Computed values

| Formula | Symmetry | Theory | Refractive index at 589 nm (along a) | Refractive index at 589 nm (along b) | Refractive index at 589 nm (along c) |
|---|---|---|---|---|---|
| RbTi3NbO9 | Pmn21 | r²SCAN shifted to the HSE06 gap | 2.17 | 2.32 | 2.16 |